[r2SCAN+rVV10] RuI3 in R-3: M_tot (monolayer) = 1 μB per formula unit, monolayer thickness between outermost atomic centers = 3.06 Å, layer strain upon isolation from the bulk = 0.6 %, basal spacing of the crystal = 6.39 Å, minimum interlayer atom–atom distance = 4.03 Å
[DFT-r2SCAN] CoRh2Se4 in C2/m, No. 12: net magnetic moment μ = 0.00 μB/atom
[DFT-r2SCAN] Ti3SnC in Cmcm, No. 63, point defect V_C^0, C-rich chemical potentials: E_form = 3.26 eV
[r2SCAN with HSE06 band edges] Zn2GeSiN4 in I-4, N vacancy: transition level ε(0/−) measured from the VBM = 3.57 eV, transition level ε(0/−) measured down from the CBM = 0.43 eV
[DFT-HSE06] CuNiSbS3 in P212121, Fe on Ni's site: transition level ε(+/0) measured from the VBM = 0.48 eV, transition level ε(+/0) measured down from the CBM = 0.94 eV, transition level ε(0/−) measured from the VBM = 1.20 eV, transition level ε(0/−) measured down from the CBM = 0.23 eV
[DFT-HSE06] Y3ScO6 in R-3, No. 148, point defect V_O, crystallographic site 18f, atomic coordinates (0.03, 0.21, 0.4) (remark: further charges may be stable): transition level ε(−/2−) measured from the VBM = 6.08 eV, transition level ε(−/2−) measured down from the CBM = 0.11 eV
[r2SCAN with HSE06 band edges] Li7NbO6 in R3, No. 146, point defect H_i, growth conditions giving the lowest defect formation energy (remark: further charges may be stable; The perfect crystal gains by a distortion that a defect or a carrier set off in another calculation, so it is probably unstable at 0 K, and these numbers are for the undistorted form): formation energy at the VBM for charge state +1 = -2.59 eV, formation energy at the VBM for charge state 0 = 1.75 eV, formation energy at the VBM for charge state -1 = 5.97 eV
[r2SCAN+rVV10] Ba6PdP in C2/m, No. 12: layer exfoliation energy = 39.0 meV/Å^2, exfoliation energy per atom = 292 meV per atom, monolayer density of states at the Fermi level = 1.63 per eV per atom, single-layer work function Φ = 2.44 eV, monolayer thickness between outermost atomic centers = 4.16 Å
[DFT-r2SCAN] C14 TiZn2 in P6_3/mmc, No. 194, (10-11)-oriented surface, a half-occupied layer of Zn termination above 2 Zn: E_surf = 1.81 J m-2
[r2SCAN with HSE06 band edges] half-Heusler VRuSb in F-43m, No. 216: p-type Fermi-level pinning energy relative to the valence band maximum = 0.54 eV, n-type Fermi-level limit below the conduction band edge = 0.13 eV
[DFT-HSE06] ZnTe in F-43m, vacancy of Zn next to a vacancy of Zn (remark: v_Zn–v_Zn can rearrange into a lower defect): association energy (> 0 is attractive) for EF at midgap = -0.82 eV, association energy (> 0 is attractive) for EF at the CBM = -1.45 eV
[r2SCAN+rVV10 with HSE06 band edges] 2H-MoSe2, point defect V_Se (remark: The perfect crystal gains by a distortion that a defect or a carrier set off in another calculation, so it is probably unstable at 0 K, and these numbers are for the undistorted form): number of unpaired spins in charge state 0 = 0.00, number of unpaired spins in charge state -1 = 1